DFT results

formula & symmetry & system & theory & remark & result \\
\hline
Ta$_{5}$Mo$_{4}$ intermetallic & P$\bar{3}$m1, No. 164 & - & optB88-vdW & - & density of states within about 0.4 eV of the Fermi energy 0.794 states/eV per atom \\
YInZnS3 & Cmcm & Al substituting for Zn, 1 in 6 & vdW-DF3-opt2 & doubtful: it includes the strain energy of another functional's geometry & energy of substitution 0.72 eV \\
WPt$_{5}$ intermetallic & R32, No. 155 & - & HSE06 hybrid DFT & - & density of states within about 0.4 eV of the Fermi energy 0.630 states/eV per atom \\
zirconium gold carbide Zr$_{2}$AuC & P6$_{3}$/mmc, No. 194 & neutral Vac$_{\mathrm{Zr}}$, 32-atom host supercell & r2SCAN meta-GGA & - & average outward displacement of the defect's nearest neighbors 0.133 angstrom; greatest distance moved by any host atom 0.159 angstrom \\
TaRhNiCu intermetallic & I$\bar{4}$m2, No. 119 & - & r2SCAN meta-GGA & - & ΔE$_{f}$ -0.36 eV/atom \\
hafnium telluride Hf$_{3}$Te$_{2}$ & I4/mmm, No. 139 & Sn$_{\mathrm{Hf}}$ (10-fold site), substituted fraction x = 1/15 & HSEsol & - & density of states within about 0.4 eV of the Fermi energy 0.374 states/eV per atom \\
zirconium tin selenide ZrSnSe$_{4}$ & - & isolated sheet & DFT-LDA & doubtful & E$_{vac}$ − E$_{F}$ 6.12 eV \\
chalcopyrite ZnSnAs$_{2}$ & - & Na$_{\mathrm{Zn}}$, substituted fraction x = 1/8 & HSE06 hybrid DFT & doubtful & net spin magnetic moment per cell 1 μ_B \\